Simulation summary

C at the Mo(110)/α-quartz SiO2(0001) coincidence interface with O-terminated SiO2, most stable interstitial site, one solute atom per 1.19 nm², matched at 17:6 surface cells, rotated by 4.7°, SiO2 strained by -0.9% and -4.3%
functional: r2SCAN
remark: not checked against measurements; an idealized interface, with no sites tried inside the SiO2; the partner has distorted
ΔE_seg from a bulk Mo interstitial site (negative = attractive): -1.46 eV